Calculated properties

At the r2SCAN on HSE06 geometries level, Mg on In's site next to Ti on In's site in bixbyite In2O3 (Ia-3) (charge +1, spin 1/2, on the In site with 6 O at a mean 2.18 Å and the In site with 6 O at a mean 2.19 Å, about C1 symmetry, nucleus: In with 6 O at 2.12 to 2.36 Å, 2.36 Å from the atom with the most spin) (remark: a lower, rearranged state exists; the isotropic part lacks core polarization) shows an isotropic hyperfine coupling constant a$_{iso}$ for ¹¹⁵In of -27.6 MHz and an anisotropic ¹¹⁵In hyperfine interaction constant b (A∥ = a + 2b) of -1.43 MHz.